DFT results

compound	symmetry	system	theory	remark	result
loss of one N atom from adsorbed CH₂N(CH₂)CH₂CH₂N to the surface, forming CH₂CH₂N(CH₂)CH₂* and N*, on Al-terminated Ni₂Al₃(10-11)	-	-	rev-vdW-DF2	not checked against measurements	ΔE of reaction with adsorbates at infinite separation -0.74 eV
bare Si0.5Ge0.5(100), with buckled dimers (p(2×2))	-	Cl atom (bonded to Zr, and to Si of the surface; one of 2 alike) of intact adsorbed ZrCl4, coverage 0.82 per nm²	r2SCAN on r2SCAN+rVV10 geometries	one random arrangement of the alloy	Bader charge on Cl in the ground state -0.71 e; Cl Bader charge (core-hole state, incl. hole charge) -0.05 e; increase in the adsorbate's Bader electron population with the core hole (an overestimate of the charge transfer) 0.26
RhAl (rhodium aluminide)	Pm-3m	vacancy-mediated antimony diffusion, starting from an Sb_Rh–V_Rh pair, whose minimum-energy arrangement puts Sb on the Al sublattice	optB86b-vdW on r2SCAN geometries	the same calculation in r2SCAN missed its lab check; may not be converged with the cell's size; an upper bound	diffusion activation energy at constant vacancy concentration 2.88 eV
amorphous In-Ga-Zn-O (In:Ga:Zn = 5:1:3)	-	O atom (bonded to 3 In and 1 Zn; 3.09 Å from the defect) at an O vacancy (charge 0; the missing O was bonded to 3 In and 1 Zn; nearest metals Zn at 1.7 Å, In at 2.0 Å, In at 2.2 Å, In at 2.8 Å and Zn at 3.0 Å)	r2SCAN meta-GGA	not checked against measurements; a learned potential made the glass; it may ionize in a larger cell; with the core hole its sign may differ	O 1s binding energy shift in the initial-state approximation, relative to the O mean in the pristine film 0.02 eV; initial-state O 1s core-level binding energy shift relative to the same atom in the defect-free structure -0.01 eV